DFT (LDA) run on (Zn, Hf)-codoped w-AlN with Zn on 8.33% and Hf on 8.33% of cation sites, (0001) film with εxx = εyy = 0% in the film plane, one Al40Zn4Hf4N48 SQS supercell, all dipoles reversed together via the layered hexagonal structure (remark: not checked against measurements) finished: polarization reversal barrier = 330.8 meV per formula unit, ΔE between final and initial polarization states, E_final − E_initial, with dopants kept on their original sites = 1.3 meV per formula unit, half of the polarisation reversal 2P_s along the c-axis = 126.5 μC cm⁻²
DFT (LDA) run on HfO2 (polar orthorhombic, No. 29) doped with Ca and Mo on 3.12% and 3.12% of the cation sites respectively, zero external stress, single Hf30CaMoO64 SQS cell, concerted ferroelectric switching by O migration across the cation layers via Pbcm (remark: not checked against measurements) finished: polarization reversal barrier = 155.3 meV per formula unit, ΔE between final and initial polarization states, E_final − E_initial, with dopants kept on their original sites = 0.6 meV per formula unit, half of the polarisation reversal 2P_s along the c-axis = 67.5 μC cm⁻²
HSE06 on r2SCAN+rVV10 geometries run on polar orthorhombic (Pca2_1) ZrO2, Mg on 3.12% of cation sites, compensating O vacancies on 1.56% of O sites, uncompensated O vacancies on 1.56% of O sites, unstressed, one Zr31MgO62 SQS, +P to −P along the lowest unconstrained path located, 32 f.u. switched (remark: not checked against measurements; may be too high; a path that begins at a vacancy wasn't tried) finished: polarization reversal barrier = 34.6 meV per formula unit
DFT-PBEsol run on (Mg, Mo)-codoped w-AlN with Mg on 37.5% and Mo on 12.5% of cation sites, 0 GPa, one Al24Mg18Mo6N48 quasirandom supercell, spatially uniform +P to −P switching through P6_3/mmc (remark: not checked against measurements; an electronic state is unsure; a structure has almost no gap, so the k-mesh may be too coarse; a structure wasn't relaxed in its final electronic state; sensitive to the k-mesh or electronic state) finished: polarization reversal barrier = 26.1 meV per formula unit, ΔE between final and initial polarization states, E_final − E_initial, with dopants kept on their original sites = 23.3 meV per formula unit
HSE06 on r2SCAN+rVV10 geometries run on ZrO2 (polar orthorhombic, No. 29) doped with La and Mo on 6.25% and 3.12% of the cation sites respectively, unstressed, one Zr29La2MoO64 SQS, +P to −P along the lowest unconstrained path located, 32 f.u. switched (remark: not checked against measurements) finished: polarization reversal barrier = 6.7 meV per formula unit
DFT-PBEsol run on Sc-doped polar orthorhombic HfO2 (Pca2₁) with Sc on 6.25% of cation sites and charge-compensating vacancies on 1.56% of O sites, (111) thin film, -3% epitaxial strain, one Hf30Sc2O63 SQS supercell, lowest unconstrained path found for ferroelectric switching of 32 f.u. (remark: not checked against measurements; the path passes a structure below both polar states) finished: polarization reversal barrier = 20.5 meV per formula unit
HSE06 on r2SCAN+rVV10 geometries run on HfO2 (polar orthorhombic, No. 29) doped with Ba and Nb on 6.25% and 12.5% of the cation sites respectively, stress-free cell, one SQS of composition Hf26Nb4Ba2O64, uniform +P to -P reversal, polar ↔ spacer layers (remark: not checked against measurements; may be too low, as this method's own top may lie elsewhere) finished: polarization reversal barrier = 5.9 meV per formula unit
HSE06 on r2SCAN+rVV10 geometries run on ZrO2 (polar orthorhombic, No. 29) doped with Ge and Ti on 3.12% and 3.12% of the cation sites respectively, cell relaxed to zero stress, single Zr30GeTiO64 SQS, all units switched together via the tetragonal structure (remark: not checked against measurements) finished: polarization reversal barrier = 24.1 meV per formula unit
DFT-PBEsol run on polar orthorhombic (Pca21) ZrO2 with Be on 3.12% of the cation sites and compensating vacancies on 1.56% of the O sites, (111) film at +2% biaxial strain, one quasi-random Zr31BeO63 cell, uniform polarization reversal through the tetragonal structure (remark: not checked against measurements) finished: polarization reversal barrier = 29.6 meV per formula unit, ΔE between final and initial polarization states, E_final − E_initial, with dopants kept on their original sites = 13.3 meV per formula unit, half of the polarisation reversal 2P_s along the c-axis = 42.8 μC cm⁻²
DFT-r2SCAN run on Cd-substituted wurtzite ZnO (25% cation-site substitution), (0001) film with εxx = εyy = -3% in the film plane, one Zn36Cd12O48 SQS supercell, all dipoles reversed together via the layered hexagonal structure (remark: not checked against measurements) finished: polarization reversal barrier = 336.2 meV per formula unit, ΔE between final and initial polarization states, E_final − E_initial, with dopants kept on their original sites = 1.0 meV per formula unit, half of the polarisation reversal 2P_s along the c-axis = 92.2 μC cm⁻²
DFT-PBEsol run on (B, Gd)-codoped w-AlN with B on 12.5% and Gd on 12.5% of cation sites, 0 GPa, one Al36B6Gd6N48 quasirandom supercell, spatially uniform +P to −P switching through P6_3/mmc (remark: not checked against measurements) finished: polarization reversal barrier = 253.0 meV per formula unit, ΔE between final and initial polarization states, E_final − E_initial, with dopants kept on their original sites = -17.4 meV per formula unit
r2SCAN+rVV10 run on Er-doped polar orthorhombic Hf0.5Zr0.5O2 (Pca2₁) with Er on 6.25% of cation sites and charge-compensating vacancies on 1.56% of O sites, (001) film with εxx = εyy = -2% in the film plane, one Hf15Zr15Er2O63 SQS supercell, all polar units switched together via the tetragonal phase (remark: not checked against measurements) finished: polarization reversal barrier = 44.7 meV per formula unit, ΔE between final and initial polarization states, E_final − E_initial, with dopants kept on their original sites = 16.4 meV per formula unit, half of the polarisation reversal 2P_s along the c-axis = 54.4 μC cm⁻²
DFT-PBEsol run on polar orthorhombic (Pca21) ZrO2 with In on 6.25% of the cation sites and compensating vacancies on 1.56% of the O sites, (001) film at 0% biaxial strain, one quasi-random Zr30In2O63 cell, uniform polarization reversal through the tetragonal structure (remark: not checked against measurements) finished: polarization reversal barrier = 32.0 meV per formula unit, ΔE between final and initial polarization states, E_final − E_initial, with dopants kept on their original sites = 1.2 meV per formula unit, half of the polarisation reversal 2P_s along the c-axis = 50.2 μC cm⁻²
HSE06 on r2SCAN+rVV10 geometries run on Pr-doped polar orthorhombic HfO2 (Pca2₁) with Pr on 6.25% of cation sites and charge-compensating vacancies on 1.56% of O sites, cell relaxed to zero stress, single Hf30Pr2O63 SQS, all units switched together via the tetragonal structure (remark: not checked against measurements; the tetragonal structure is distorted) finished: polarization reversal barrier = 53.7 meV per formula unit
r2SCAN+rVV10 run on polar orthorhombic HfO2 (space group 29) with a cation-site Sn fraction of 6.25%, (001) film with εxx = εyy = 0% in the film plane, one Hf30Sn2O64 SQS supercell, all polar units switched together via the tetragonal phase (remark: not checked against measurements) finished: polarization reversal barrier = 84.2 meV per formula unit, ΔE between final and initial polarization states, E_final − E_initial, with dopants kept on their original sites = 0.6 meV per formula unit, half of the polarisation reversal 2P_s along the c-axis = 52.6 μC cm⁻²
DFT-PBEsol run on (Mg, Ti)-codoped w-GaN with Mg on 8.33% and Ti on 8.33% of cation sites, (0001) film with εxx = εyy = +2% in the film plane, one Ga40Mg4Ti4N48 SQS supercell, all dipoles reversed together via the layered hexagonal structure (remark: not checked against measurements) finished: polarization reversal barrier = 335.9 meV per formula unit, ΔE between final and initial polarization states, E_final − E_initial, with dopants kept on their original sites = 2.7 meV per formula unit, half of the polarisation reversal 2P_s along the c-axis = 122.7 μC cm⁻²
DFT-PBEsol run on ZrO2 (polar orthorhombic, No. 29) doped with Ba and Ta on 6.25% and 12.5% of the cation sites respectively, zero external stress, single Zr26Ta4Ba2O64 SQS cell, concerted ferroelectric switching by O migration across the cation layers via Pbcm (remark: not checked against measurements) finished: polarization reversal barrier = 83.0 meV per formula unit, ΔE between final and initial polarization states, E_final − E_initial, with dopants kept on their original sites = 2.3 meV per formula unit, half of the polarisation reversal 2P_s along the c-axis = 64.1 μC cm⁻²
HSE06 on r2SCAN+rVV10 geometries run on HfO2 (polar orthorhombic, No. 29) doped with Si and Ti on 6.25% and 6.25% of the cation sites respectively, cell relaxed to zero stress, single Hf28Si2Ti2O64 SQS, all units switched together via the tetragonal structure (remark: not checked against measurements; the polar phase is strongly distorted; the tetragonal structure is distorted) finished: polarization reversal barrier = 30.0 meV per formula unit
DFT-PBEsol run on Hf0.5Zr0.5O2 (polar orthorhombic, No. 29) doped with La and P on 3.12% and 3.12% of the cation sites respectively, stress-free cell, one SQS of composition Hf15Zr15LaPO64, uniform +P to -P reversal, polar ↔ spacer layers (remark: not checked against measurements) finished: polarization reversal barrier = 52.6 meV per formula unit, ΔE between final and initial polarization states, E_final − E_initial, with dopants kept on their original sites = 26.7 meV per formula unit, half of the polarisation reversal 2P_s along the c-axis = 48.1 μC cm⁻²
HSE06 on r2SCAN+rVV10 geometries run on Ba-doped polar orthorhombic Hf0.5Zr0.5O2 (Pca2₁) with Ba on 6.25% of cation sites and charge-compensating vacancies on 3.12% of O sites, 0% biaxially strained (111) film, disorder represented by a single Hf15Zr15Ba2O62 SQS, concerted polarization flip via Pbcm as the oxygens pass between cations from one side of their plane to the other (remark: not checked against measurements) finished: polarization reversal barrier = 147.1 meV per formula unit
r2SCAN+rVV10 run on (Ca, Hf)-codoped w-GaN with Ca on 16.7% and Hf on 16.7% of cation sites, (0001) thin film, 0% epitaxial strain, one Ga32Ca8Hf8N48 SQS supercell, lowest unconstrained path found for ferroelectric switching of 48 f.u. (remark: not checked against measurements) finished: polarization reversal barrier = 81.1 meV per formula unit
r2SCAN+rVV10 run on polar orthorhombic (Pca21) Hf0.75Zr0.25O2 with Si on 3.12% of the cation sites, stress-free, one quasi-random Hf23Zr8SiO64 cell, uniform polarization reversal with oxygen crossing the cation planes, through Pbcm (remark: not checked against measurements) finished: polarization reversal barrier = 170.1 meV per formula unit, ΔE between final and initial polarization states, E_final − E_initial, with dopants kept on their original sites = -1.2 meV per formula unit, half of the polarisation reversal 2P_s along the c-axis = 73.2 μC cm⁻²
r2SCAN+rVV10 run on Tm-doped polar orthorhombic HfO2 (Pca2₁) with Tm on 12.5% of cation sites and charge-compensating vacancies on 3.12% of O sites, stress-free cell, one SQS of composition Hf28Tm4O62, uniform +P to -P reversal, polar ↔ spacer layers (remark: not checked against measurements) finished: polarization reversal barrier = 50.3 meV per formula unit, ΔE between final and initial polarization states, E_final − E_initial, with dopants kept on their original sites = 38.7 meV per formula unit, half of the polarisation reversal 2P_s along the c-axis = 44.1 μC cm⁻²
r2SCAN+rVV10 run on HfO2 (polar orthorhombic, No. 29) doped with Sr and Mo on 3.12% and 3.12% of the cation sites respectively, stress-free cell, one SQS of composition Hf30SrMoO64, uniform +P to -P reversal, polar ↔ spacer layers (remark: not checked against measurements; another path to the same state is lower) finished: polarization reversal barrier = 70.9 meV per formula unit